Calculated properties

r2SCAN+rVV10 predicts that CaYSb (space group I4/mmm) has a computed band gap including spin-orbit coupling of 0.00 eV.